1. monoclinic HfO₂, Lu substituting for Hf, charge-state-specific ground-state geometry: DD-r2SCAN (remark: not checked against measurements) lowest principal elastic dipole moment at charge -1 and E_F = E_v (positive sign: defect expands the lattice) 5.2 eV, intermediate principal double-force moment of the defect (elastic dipole, positive = expansive), charge -1, Fermi level at the top of the valence band 6.5 eV, largest principal value of the elastic dipole tensor in charge state -1 with the Fermi level at the VBM (positive for lattice expansion) 10.9 eV
2. wurtzite AlN (P63mc), C on N's site next to a vacancy of N, in its lowest form at each charge: DD-r2SCAN (remark: not checked against measurements) lowest principal elastic dipole moment at charge +2 and E_F = E_v (positive sign: defect expands the lattice) 11.2 eV, intermediate principal double-force moment of the defect (elastic dipole, positive = expansive), charge +2, Fermi level at the top of the valence band 11.7 eV, largest principal value of the elastic dipole tensor in charge state +2 with the Fermi level at the VBM (positive for lattice expansion) 23.2 eV
3. 4H-SiC (P6₃mc, hexagonal), Cu substituting for Si, charge-state-specific ground-state geometry: DD-r2SCAN (remark: not checked against measurements) lowest principal elastic dipole moment at charge -1 and E_F = E_v (positive sign: defect expands the lattice) 1.3 eV, intermediate principal double-force moment of the defect (elastic dipole, positive = expansive), charge -1, Fermi level at the top of the valence band 1.3 eV, largest principal value of the elastic dipole tensor in charge state -1 with the Fermi level at the VBM (positive for lattice expansion) 13.9 eV
4. Si, Zr interstitial, charge-state-specific ground-state geometry: DFT-HSE06 (remark: the spin is unsure) P_min (q = 0), lowest principal value of the elastic dipole tensor P_ij (P > 0 for expansion) 7.6 eV, intermediate eigenvalue of the elastic dipole tensor in charge state 0 (positive for lattice expansion) 8.2 eV, highest principal component of the elastic dipole tensor, P_max (charge state 0, positive for expansion of the host) 8.2 eV
5. zinc-blende GaP (F-43m), N on P's site next to a vacancy of P, in its lowest form at each charge: DFT-HSE06 (remark: not checked against measurements) lowest principal elastic dipole moment at charge +1 and E_F = E_v (positive sign: defect expands the lattice) -22.1 eV, intermediate principal double-force moment of the defect (elastic dipole, positive = expansive), charge +1, Fermi level at the top of the valence band -14.5 eV, largest principal value of the elastic dipole tensor in charge state +1 with the Fermi level at the VBM (positive for lattice expansion) -8.9 eV
6. wurtzite GaN (P63mc), Zn on Ga's site, in its lowest form at each charge: DD-r2SCAN (remark: not checked against measurements) lowest principal elastic dipole moment at charge -1 and E_F = E_v (positive sign: defect expands the lattice) 1.6 eV, intermediate principal double-force moment of the defect (elastic dipole, positive = expansive), charge -1, Fermi level at the top of the valence band 1.6 eV, largest principal value of the elastic dipole tensor in charge state -1 with the Fermi level at the VBM (positive for lattice expansion) 4.4 eV
7. InGaZnO4 (P2/m), F on O's site next to Li on Zn's site, with its cations ordered, in its lowest form at each charge: DD-r2SCAN (remark: not checked against measurements) P_min (q = 0), lowest principal value of the elastic dipole tensor P_ij (P > 0 for expansion) -3.8 eV, intermediate eigenvalue of the elastic dipole tensor in charge state 0 (positive for lattice expansion) -0.6 eV, highest principal component of the elastic dipole tensor, P_max (charge state 0, positive for expansion of the host) -0.5 eV
8. β-Ga₂O₃ (C2/m, monoclinic), missing O atom adjacent to a missing Ga atom, charge-state-specific ground-state geometry: DFT-HSE06 (remark: not checked against measurements) lowest principal elastic dipole moment at charge -1 and E_F = E_v (positive sign: defect expands the lattice) -12.5 eV, intermediate principal double-force moment of the defect (elastic dipole, positive = expansive), charge -1, Fermi level at the top of the valence band 1.8 eV, largest principal value of the elastic dipole tensor in charge state -1 with the Fermi level at the VBM (positive for lattice expansion) 6.5 eV
9. β-Si3N4 (P63/m), interstitial H, in its lowest form at each charge: DD-r2SCAN (remark: not checked against measurements) lowest principal elastic dipole moment at charge +1 and E_F = E_v (positive sign: defect expands the lattice) 1.6 eV, intermediate principal double-force moment of the defect (elastic dipole, positive = expansive), charge +1, Fermi level at the top of the valence band 4.1 eV, largest principal value of the elastic dipole tensor in charge state +1 with the Fermi level at the VBM (positive for lattice expansion) 4.1 eV
10. ordered Hf₀.₅Zr₀.₅O₂ (Pc, monoclinic), K interstitial, ordered phase of the alloy, lowest-energy point on the hopping path: DFT-HSE06 (remark: a rival form or path lies close; not checked against measurements) lowest principal elastic dipole moment at charge +1 and E_F = E_v (positive sign: defect expands the lattice) 15.0 eV, intermediate principal double-force moment of the defect (elastic dipole, positive = expansive), charge +1, Fermi level at the top of the valence band 26.8 eV, largest principal value of the elastic dipole tensor in charge state +1 with the Fermi level at the VBM (positive for lattice expansion) 34.9 eV
11. A-La₂O₃, missing O atom adjacent to N substituting for O, charge-state-specific ground-state geometry: DD-r2SCAN (remark: not checked against measurements) lowest principal elastic dipole moment at charge +1 and E_F = E_v (positive sign: defect expands the lattice) 0.1 eV, intermediate principal double-force moment of the defect (elastic dipole, positive = expansive), charge +1, Fermi level at the top of the valence band 1.9 eV, largest principal value of the elastic dipole tensor in charge state +1 with the Fermi level at the VBM (positive for lattice expansion) 4.1 eV